Computed values

crystal, symmetry, case, functional, remark, result
indium phosphide (InP), -, "C(P)–O(P) complex, Cs geometry, charge q = 0", RPBE at r2SCAN's lattice, the structure may be metastable in r2SCAN, mean C–In distance over 3 neighbors of the defect C atom in a 64-site cell with one k-point 2.219 Å; mean O–In distance over 3 neighbors of the defect O atom in a 64-site cell with one k-point 2.243 Å
CH₃ adsorbed on the (0001) face of ruthenium after preadsorption of 1.9 C5H4CH3 groups per nm², -, slab cell with a surface area of 1.59 nm², r2SCAN+rVV10//rev-vdW-DF2, the same calculation in rev-vdW-DF2 missed its lab check on clean surfaces; the clean surface's cell may differ in width, change in adsorption energy relative to the clean surface (positive = weaker binding) 0.21 eV
"C2H6 adsorbed on bare TiN(111), ending in Ti", -, "coverage 1.08 per nm², intact", r2SCAN+rVV10, "this method missed its lab check; the slab's magnetism is unchecked; the slab's magnetism is probably much exaggerated; at best metastable, as a reacted form is lower in r2SCAN+rVV10", "adsorption energy, negative when adsorption is favourable -0.27 eV"
tungsten at the Σ19 (331)[1-10] symmetric tilt grain boundary in face-centered cubic copper, -, "substitutional at the most open Cu site, one solute per 1.11 nm²", DFT (r2SCAN), this method missed its lab check, energy change on moving the solute from a substitutional site in bulk Cu to the segregation site -0.12 eV
adsorbate-free Al(111) surface, -, "ordered monolayer of the sulfonic acid C8H18O3S (R-SO3H → RSO3* + ½ H2, R = octyl), 4.84 × 10¹⁴ molecules/cm², 1 per cell", rev-vdW-DF2, not checked against measurements, work function of the bare surface 4.32 eV
individual Sb atom on the (110) surface of Rh, -, -, transition-state theory on RPBE with PBEsol's prefactor, the same calculation in r2SCAN+rVV10 missed its lab check on barriers, "rate constant k_hop(25 °C) per path, easiest direction 2100 s⁻¹; rate constant k_hop(100 °C) per path, easiest direction 130000 s⁻¹; rate constant k_hop(250 °C) per path, easiest direction 1.4e+07 s⁻¹; rate constant k_hop(400 °C) per path, easiest direction 1.9e+08 s⁻¹"
fluorinated m-HfO₂(-111) at a coverage of 18.3 F atoms nm⁻², -, "P atom (bonded to 3 H, and to Hf of the surface) of intact adsorbed PH3, adsorption density 0.76 nm⁻²", r2SCAN+rVV10, "the surface is metastable, as it has a lower form; a bond of the surface opens", P–H bond length 1.41 Å; P–Hf bond length to the surface 2.94 Å; height relative to the topmost heavy atom of the surface before adsorption 0.7 Å
"(Ca, W) co-doped monoclinic ZrO₂ (P21/c) with 3.12% Ca and 3.12% W on the cation sites", -, "zero pressure, one Zr₃₀CaWO₆₄ SQS", HSE06 on r2SCAN+rVV10 geometries, not checked against measurements, "energy of the highest filled state with respect to the polar Pca2_1 phase's, with the anions as the alignment reference -0.03 eV; conduction-band-minimum shift from the polar Pca21 phase's value, anion-aligned -0.12 eV"
amorphous ternary oxide containing indium and zinc in a mole ratio of 1 to 1, -, "In atom (neighbours O at 2.10, 2.14, 2.20, 2.23, 2.26 and 2.39 Å; nearest metal Zn at 2.89 Å; 5.44 Å from the defect) at an O vacancy holding one H (charge 0; as H on metal; the missing O was bonded to 1 In and 2 Zn; nearest metals Zn at 1.8 Å, Zn at 1.9 Å, In at 2.7 Å, Zn at 3.2 Å and Zn at 3.7 Å)", HSE06 on r2SCAN geometries, a learned potential made the glass; this form is never the stable one in HSE06, s-orbital spin population in the atom's PAW sphere 0.002 electrons; p-orbital spin population in the atom's PAW sphere 0.000 electrons; spin-up minus spin-down d occupation in the atom's PAW sphere 0.000 electrons
adsorbate-free Re(0001) surface, -, "ordered monolayer of the phosphonic acid C12H27O3P (R-PO(OH)2 → RPO3H* + ½ H2, R = dodecyl)", BEEF-vdW on rev-vdW-DF2 geometries, this kind of calculation missed its lab check, "energetically most favorable coverage on a per-molecule basis (out of 3.81, 4.36 and 5.08) 4.36 molecules/nm²"
"initially bare ZrN(100), after replacing 7.2 N per nm² by 3 F each", -, "removal of one surface atom as ZrF(g), 0.84 nm² slab cell", RPBE//r2SCAN+rVV10, "not checked against measurements; a rebuilt layer, which a real surface needn't reach; an upper bound; its electronic state is in doubt", "minimum removal energy over the sites sampled, any ligands coming from the surface 4.19 eV"
rutile GeO2, P42/mnm, "Hg on Ge's site, charge -1, spin 1/2, about D2h symmetry, nucleus: O with 3 Ge at 1.87 to 1.90 Å, 4.46 Å from the atom with the most spin, mean of 8 alike", hybrid DFT (HSE06), -, Fermi contact hyperfine coupling a_iso of ¹⁷O -1.92 MHz; A_dip(¹⁷O) (A∥ = A_iso + 2A_dip) -1.49 MHz; e²qQ/h for ¹⁷O 8.06 MHz; asymmetry parameter of the electric-field-gradient (EFG) tensor 0.14; Voronoi spin population of the atom 0.007 electrons; p-orbital spin population in the atom's PAW sphere 0.006 electrons
beta-gallium oxide, "C2/m, no. 12", "Li(Ga)–Sn(Ga) complex, charge 0, spin 1/2, on the Ga site with 6 O at a mean 2.00 Å and the Ga site with 6 O at a mean 2.00 Å, about C1 symmetry, nucleus: Ga with 4 O at 1.80 to 1.88 Å, 3.31 Å from the atom with the most spin", r2SCAN on HSE06 geometries, the isotropic part lacks core polarization; in a test radical the isotropic part was over 25% off the all-electron value, isotropic hf interaction constant a of ⁶⁹Ga -14.3 MHz; ⁶⁹Ga anisotropic hyperfine parameter b (A∥ = a + 2b) 0.55 MHz
"monoclinic Al:ZrO₂ (space group P21/c) with 6.25% Al on the cation sublattice, 1.56% compensating vacancies on the O sublattice and sequential dopant filling of adjacent cation layers perpendicular to the polar phase's c axis", -, unstrained Zr₃₀Al₂O₆₃ supercell, r2SCAN+rVV10, -, average Bader charge of Al 2.58 e; average Bader charge of Zr 2.68 e; average Bader charge of O -1.36 e
alpha-arsenic telluride, "C2/m, no. 12", "Ti(As), Wyckoff position 4i, 6-fold coordinated by Te, average bond length 2.87 Å", r2SCAN+rVV10 with HSE06 band edges, "unreliable, as a larger cell changes the relaxation energy greatly; this method missed its lab check on levels", Franck–Condon relaxation energy on hole trapping by the 0 charge state 0.15 eV; mean phonon energy Eph for capture of a hole by the 0 charge state 12 meV
"V_O–H complex near the a-HfO₂/a-SiO₂ interface, model 2", -, "within non-crystalline HfO₂, 0.3 Å from interface no. 1", DFT (r2SCAN), one site in one model; a lower structure may be missing; not checked against measurements, "E_bind (> 0 if bound) relative to interstitial H 3.9 Å into amorphous SiO₂, EF at mid-gap (a-HfO₂) 0.59 eV"
Me-amd adlayer on the Al-terminated (10-11) surface of Ni₂Al₃, -, "1.93 nm² cell, Me-amd: N,N'-dimethylacetamidinate", optB88-vdW//rev-vdW-DF2, not checked against measurements, "E_f/adsorbate (mean) at 3.6 per nm², gas references CH₄, NH₃ and H₂ 2.17 eV"
diffusion of the pair of substitutional Ta and a vacancy on Si sites along the coincidence interface of tetragonal MoSi2(110) with Ti-terminated TiN(111), -, "4:9 supercell match, relative rotation 0.1°, with the strain (0.9% and 0.6%) applied to TiN", DFT (PBEsol), "the same calculation in r2SCAN missed its lab check; an idealized interface; may be too low, as the bulk's cell is small", defect segregation energy with respect to bulk MoSi₂ (negative = bound) -1.29 eV
gas-phase abstraction Ru(CH2CHCH2)2(cod) + H → Ru(cyclo[CH2CH2CHCHCH2CHCHCH])(CH2CHCH2)2 + H2, -, "cod: 1,5-cyclooctadiene", transition-state theory with Eckart tunneling on r2SCAN-D4//ωB97X-D3(BJ), not checked against measurements, log₁₀[k∞(100 °C)/(cm³ molec⁻¹ s⁻¹)] -9.0; log₁₀[k∞(200 °C)/(cm³ molec⁻¹ s⁻¹)] -9.2; log₁₀[k∞(300 °C)/(cm³ molec⁻¹ s⁻¹)] -9.3; log₁₀[k∞(400 °C)/(cm³ molec⁻¹ s⁻¹)] -9.4
Si occupying one C site near the interface between (1-100)-oriented 4H-SiC and its SiO₂ overlayer, -, "distance to interface 1: 5.6 Å, within 4H-SiC, site coordination: 4 Si", DFT (r2SCAN), one site in one model; shallow levels aren't counted, trap charge state in equilibrium with EF at Ev of 4H-SiC 1 e; stable defect charge in the n-type limit (EF = E_CBM) of 4H-SiC 0.00 e
amorphous SiO₂ surface with 1.4 free OH/nm², -, "etch step (*O)2SiF2 + HF(g) → (*O)SiF3 + *OH (HF breaking the Si-O back bond, with a neighbouring group of the surface as the proton's relay; once the site has reacted with 1 HF), Si site with initial bond lengths Si-F 1.58, 1.58 Å and Si-O 1.59, 1.61 Å, breaking the 1.61 Å bond, 1.45 nm² cell", r2SCAN+rVV10, "one patch of a glass that a learned potential made; one site of one small amorphous model; the surface is metastable, as it has a lower form", ZPE correction to the reactant adsorption energy 0.08 eV
gas-phase dissociative electron attachment e⁻ + ZrCl4(NCMe) → ZrCl3(NCMe) + Cl⁻, -, NCMe: acetonitrile, CCSD(T)//ωB97X-D3(BJ), not checked against measurements, 0 K thermochemical threshold energy 1.03 eV
HZO (HfZrO₄), "Pc, no. 7", "Sr(Hf)–W(Hf) complex, polar orthorhombic phase, Hf and Zr in alternate (001) planes, charge 0, atom: Sr with 8 O at 2.26 to 3.07 Å, part of the defect", HSE06 ΔSCF on r2SCAN geometries, "such values missed their lab check, which had only other elements", Sr 3d XPS chemical shift vs. Sr on the Hf site (q = -2) 0.43 eV
reaction cyclo[CCHCHCHCH]* → cyclo[CCCHCHCH]* + H* on Mo/N-terminated β-Mo2N(001), -, -, r2SCAN+rVV10//rev-vdW-DF2, not checked against measurements, ΔrE for separately adsorbed species -0.05 eV
the reaction H2O2* → OOH* + H* on Ir(111) precovered with 1.9 (Cp) per nm², -, 1.61 nm² cell, rev-vdW-DF2, this method missed its lab check on clean surfaces' barriers; the layer has a lower arrangement that the search missed; any barrier to entering the layer is left out, "Ea,app (from the gas-phase reactant) -0.29 eV"
reactant complex of the gas-phase insertion Pt(CH3)2(cod) + SiHCl → Pt(SiHClCH3)(CH3)(cod), -, "singlet; cod: 1,5-cyclooctadiene", PBE0-D3(BJ)//ωB97X-D3(BJ), not checked against measurements, enthalpy relative to the separated reactants at 298 K -104.2 kJ/mol
amorphous SiOCN with 11 at.% H (Si₄₀O₄₀N₁₈C₁₀H₁₄ model), -, "reaction Si-N + CH3OH → Si-OCH3 + H-N of one molecule with one Si-N bond, at the bond with the lowest TS energy found", r2SCAN on r2SCAN+rVV10 geometries, "barely checked against measurements; the glass is a bond-switching model; probably about 0.2 eV too low, to judge by coupled cluster on molecules; the attacked bond doesn't fully break", energy barrier relative to the most stable pre-reaction complex at the bond 0.86 eV
amorphous ternary oxide containing indium and gallium in a mole ratio of 3 to 1, -, "Ga atom (neighbours O at 1.91, 1.94, 2.01 and 2.11 Å; H at 1.60 Å; nearest metal Ga at 3.11 Å; 1.6 Å from the defect) at interstitial H (charge -1; as H on metal; nearest metals Ga at 1.6 Å, Ga at 2.9 Å, In at 2.9 Å, In at 3.0 Å and Ga at 3.2 Å)", HSE06 ΔSCF on r2SCAN geometries, "not checked against measurements; a learned potential made the glass; usually not the lowest form at this charge; without the cell's charged background, about 0.2 eV higher per unit of positive charge", "Ga 2p chemical shift in binding energy, referenced to the average of all Ga sites in the defect-free film -0.59 eV"
Si₃H₈(ad) → SiH₃SiH₂SiH₂(ad) + H(ad) on Co/Si-terminated CoSi(100) precovered with 8.5 × 10¹⁴ Cl atoms/cm², -, slab cell with a surface area of 1.17 nm², r2SCAN+rVV10//rev-vdW-DF2, "the same calculation in rev-vdW-DF2 missed its lab check on clean surfaces' barriers; the surface itself rearranges; it may split as it lands; the layer rearranges into a higher form than its reference, and a lower one may exist; the slab's lower magnetic state isn't used", activation barrier relative to the adsorbed reactant 0.88 eV
near-interface As vacancy in Al₂O₃/In₀.₅Ga₀.₅As(110), -, "In₀.₅Ga₀.₅As side of interface 1 (upper (110) face, against Al₂O₃), 5.0 Å deep, coordinated by 2 Ga + 2 In", DFT (r2SCAN), one site in one model; includes a wider rearrangement of the stack; the same calculation in HSE06 missed its lab check, effective correlation energy U for defect charge q = 0 -0.41 eV
hexagonal zirconium (Zr), "P6₃/mmc, no. 194", Liᵢ, PBEsol on r2SCAN geometries, not checked against measurements, E_sol(Li) vs. bulk Li 2.43 eV
3C-silicon carbide, "F-43m, no. 216", "Sn(C), q = +2, S = 2/2, without phonon–carrier scattering, n_def = 1×10²⁰ cm⁻³", r2SCAN + T-matrix and Boltzmann transport, "this method missed its lab check on dopants that give free carriers; the defect's scattering is probably a little low; leaves out scattering by the defect's spin or reorientation; may not be converged in the phonon mesh; rough, as its electronic state depends on the k-points", phonon thermal conductivity at 300 K with defect-induced force-constant changes but no mass difference 211 W/(m·K)